DFT results

Cu2HgGeTe2S2 [Fmm2] was studied in PET-OMat-S (machine-learned potential), where its atomic volume equals 24.9 Å³ per atom.

Bi3As5Se12 [Pm] was studied in PET-OMAD-S (machine-learned potential), where its atomic volume equals 25.8 Å³ per atom.

Within HSE, Ag2GeSTe2 [Cmc21] is found to have an atomic volume of 28.2 Å³ per atom.

VTe4 [P4/nbm] was studied in r2SCAN+D3(BJ), where its atomic volume equals 28.1 Å³ per atom.

Y2NbVSe8 [I-4] was studied in GGA-PBEsol, where its atomic volume equals 24.8 Å³ per atom.

Sr4Ca6PdIr3 [P1] was studied in PET-MAD-S 1.6 (machine-learned potential), where its atomic volume equals 30.0 Å³ per atom.

V4Cr5 [C2/m] was studied in GGA-PBEsol, where its atomic volume equals 11.8 Å³ per atom.

Cs2CaZn2Se4 [C2/m] was studied in PET-OMAD-S+D3(BJ) (machine-learned potential), where its atomic volume equals 26.9 Å³ per atom.

Within TM, ordered Pd4Te0.5S0.5 [P-4] is found to have an atomic volume of 15.6 Å³ per atom.

Within r²SCAN, Ba4MgCuGe4O14 [P-4] is found to have an atomic volume of 16.4 Å³ per atom.

Au2Ag3 [Immm] was studied in MACE-MPA-0 (machine-learned potential), where its atomic volume equals 18.0 Å³ per atom.

Within HSE, CsLiSe [P21/m] is found to have an atomic volume of 39.3 Å³ per atom.